Calculated properties

RbGeSiH in Pmn21
functional: HSE06
calculated smallest direct band-gap energy Eg,dir: 1.73 eV

BaCuGe in P63/mmc
functional: r²SCAN
bulk resistivity at room temperature: 30.7 micro-ohm cm

Ba2SnTeO6 in Fm-3m
functional: r²SCAN+rVV10
electron DOS mass: 0.68 m0
smallest principal value of the conduction-band effective mass tensor: 0.27 m0
heaviest principal electron mass: 0.27 m0
interband spacing to the next-higher band at the electron band edge: 3.27 eV
density of states effective mass of holes mdh: 5.07 m0
minimum eigenvalue of the hole effective-mass tensor: 0.65 m0

PbGe3Se4 in Pm
functional: optB86b-vdW
enthalpy of formation: -0.30 eV per atom